CuCa₂S₃ [Immm] was studied in HSE06 hybrid DFT, where its softest optical mode frequency at q = 0 (negative if unstable) equals 78.57 1/cm.
TiTaO4 [I41md] was studied in r2SCAN meta-GGA, where its softest optical mode frequency at q = 0 (negative if unstable) equals 103.7 1/cm.
ordered Al₀.₇₅In₀.₂₅P₀.₂₅As₀.₂₅Sb₀.₅ [Amm2] was studied in DFT (PBEsol), where its directional harmonic mean hole mass ⟨1/m_h*⟩⁻¹ equals 0.171 m_0, its isotropic shear modulus μ (Hill approximation) equals 31.29 GPa, its VRH-averaged elastic modulus E equals 80.08 GPa, its VRH Poisson's ratio equals 0.280 and its calculated Vickers hardness (empirical relation) equals 4.724 GPa.
Within DFT (PBEsol), ordered Rb₂Sr₂As₀.₅P₀.₅Bi [I4mm] is found to have a formation energy per atom of -0.71 eV/atom.
Within HSE12, CaTiCu2 [P4/mmm] is found to have a magnetic moment per atom of 0.23 μB per atom.
Within HISS, CdPt₂Sc [I4̄m2] is found to have a D(E) averaged from about 0.2 eV below to about 0.2 eV above E_F of 0.257 states/eV per atom and a mean Fermi velocity ⟨v_F⟩ of 7.320 10⁵ m/s.
Within BEEF-vdW, nickel nitride [P6₃22] (+1.2% (101̄0) biaxial strain) is found to have a D(E) averaged from about 0.2 eV below to about 0.2 eV above E_F of 0.661 states/eV per atom, an E(ε) − E(0) of 2.297 meV atom⁻¹ and an average of the two in-plane principal stresses (tension taken as positive) of 2.951 GPa.
Within r2SCAN meta-GGA, Na3AgI3Br [Pm-3m] is found to have a formation energy per atom of -1.35 eV/atom.